crystal  system  theory  remark  surface-modification-induced change in vacuum level relative to the electrostatic potential at the slab center [eV]
germanium (100) surface, initially bare with p(2×2) buckled dimers, after adsorption of 0.8 × 10¹⁴ HCl molecules/cm²  1.28 nm² cell  HSE06//r²SCAN+rVV10  r2SCAN+rVV10 missed its lab check on level shifts  0.28
GaN(101̄0) terminated by one NH₂ per top Ga and one H per top N, after NH₂→F substitution of 4.1 per nm²  0.99 nm² cell  HSE06//r²SCAN+rVV10  -  1.56
diamond(111), with one H on each top C atom, after adsorbing 2.3 O per nm²  0.88 nm² cell  HSE06//r²SCAN+rVV10  r2SCAN+rVV10 missed its lab check on level shifts  0.31
initially bare hexagonal La2O3(0001), after replacing 0.8 O per nm² by 2 Br each  1.20 nm² cell  r²SCAN+rVV10  -  0.82
reorganized amorphous Al₂O₃ surface with F after removal of 3.6 O/nm² and addition of 2 F in place of each  1.11 nm² cell  RPBE//r²SCAN+rVV10  a rebuilt layer, which a real surface needn't reach; one patch of a glass that a learned potential made  -0.24
clean (110) surface of rutile-phase GeO₂ following HCl adsorption to a coverage of 8.4 molecules/nm²  1.07 nm² cell  RPBE//r²SCAN+rVV10  sensitive to the slab's thickness  0.45
fluorinated anatase TiO2(001), with 4.7 terminal F per nm², after adsorbing 1.6 HF per nm²  1.28 nm² cell  RPBE//r²SCAN+rVV10  a rebuilt layer, which a real surface needn't reach  -0.50
reconstructed hydroxylated tetragonal SrTiO₃(001), SrO-terminated, with OH bridging two Sr and lattice OH, after replacing 0.8 OH per nm² by F  1.21 nm² cell  RPBE//r²SCAN+rVV10  -  0.26
hydroxyl-terminated monoclinic-phase ZrO₂(001) carrying 7.5 bridging OH groups per nm², after 7.5 OH groups per nm² were each replaced by one F  1.07 nm² cell  RPBE//r²SCAN+rVV10  -  0.86
originally pristine α-quartz SiO₂(0001) siloxane surface that has adsorbed 2.8 HCl per square nanometer  1.44 nm² cell  HSE06//r²SCAN+rVV10  a rebuilt layer, which a real surface needn't reach  -0.23
initially bare bixbyite Y2O3(111), after replacing 4.6 O per nm² by S  1.94 nm² cell  HSE06//r²SCAN+rVV10  a rebuilt layer, which a real surface needn't reach  1.94